DFT results

hydrogenated a-Si containing 10 atomic percent hydrogen (represented by H₁₂Si₁₀₈), reaction Si-H + CH3OH → Si-OCH3 + H2 of one molecule with one Si-H bond, at one 1.5 Å bond picked as typical, with the attacked Si bonded to H at 1.50, Si at 2.38, Si at 2.39 and Si at 2.41 Å, and the leaving H to 1 Si, in the product by r²SCAN+rVV10 (remark: a learned potential made the glass) -> distance between the attacked Si and the O of the molecule 1.69 angstrom